Simulation summary

WSi2, step along [3-31] on the (110) surface, C11b structure, unreconstructed, one layer high, from the vicinal (5 4 -3) surface with terraces 10.2 Å wide by DFT-PBEsol (remark: the same calculation in r2SCAN+rVV10 missed its lab check) → ledge formation energy per edge repeat unit 1081 meV, E<sub>step</sub> per unit length 137.8 meV/Å
Pt (space group Fm-3m), B step (close-packed, with a triangular microfacet) on the (111) surface, unreconstructed, one layer high, from the vicinal (331) surface with terraces 5.6 Å wide by LDA on rescaled PBEsol geometries (remark: the same calculation in r2SCAN+rVV10 missed its lab check) → ledge formation energy per edge repeat unit 451 meV, E<sub>step</sub> per unit length 163.5 meV/Å
Ir (space group Fm-3m), step running along the [1-10] direction on the (110) facet, no reconstruction, monolayer-high, from the (3 3 -1) vicinal surface with 5.8 Å wide terraces by LDA on rescaled PBEsol geometries (remark: the same calculation in r2SCAN+rVV10 missed its lab check; not converged with the slab's thickness or the k-mesh; the unreconstructed terrace may be unstable against steps) → ledge formation energy per edge repeat unit -96 meV, E<sub>step</sub> per unit length -35.3 meV/Å
TiN (space group Fm-3m), A step (close-packed, with a square microfacet) on the Ti-ended (111) surface, unreconstructed, one layer high, from the vicinal (223) surface with terraces 12.0 Å wide, second lowest-energy edge termination in PBEsol at midway chemical potentials, whose least coordinated atom is Ti with 3 neighbours, with 0.33 more N atoms per period than the crystal and its terraces would have by DFT-PBEsol (remark: the same calculation in r2SCAN+rVV10 missed its lab check; the unreconstructed terrace may be unstable against steps) → step energy per repeat unit at the midpoint of the pure-element chemical potential limits -393 meV, E<sub>step</sub> per unit length (μ midway between the pure-element limits) -131.9 meV/Å, titanium-rich step-edge formation energy per repeat (μ_Ti at its pure-element value) 255 meV, nitrogen-rich step-edge formation energy per repeat (μ_N at its pure-element value) -1040 meV
Co (space group Fm-3m), densely packed, square-faceted A step on the (111) facet, no reconstruction, monolayer-high, from the (557) vicinal surface with 12.0 Å wide terraces by r2SCAN+rVV10 on rescaled PBEsol geometries (remark: this method missed its lab check) → ledge formation energy per edge repeat unit 425 meV, E<sub>step</sub> per unit length 171.7 meV/Å